Computed values

crystal  space group  system  functional  remark  ballistic conductance [G₀]  G_ballistic/A [×10¹⁵ S/m²]  conductance per unit cross section relative to bulk in the ballistic limit  electrical conductivity normalized to the bulk value for the same constant relaxation time
PtAl  P2_13  unsupported Ø 0.42 nm nanowire with [111] axial orientation, made, longitudinal transport at 300 K, one 8-atom Al4Pt4 unit per period  PBEsol on rescaled r2SCAN geometries  not checked against measurements; partly reconstructed from the ideal cut; gapped, so only thermal carriers conduct and the value is very unsure  0.0011  0.0006  0.0030  0.0010
CuAl2  I4/mcm  free-standing 1.35 nm diameter [100] nanowire, 60 atoms per repeat, as Al40Cu20, 300 K, current along the wire  PBEsol on rescaled r2SCAN geometries  not checked against measurements; partly reconstructed from the ideal cut; the k-mesh may miscount a channel  8.23  0.442  0.463  0.222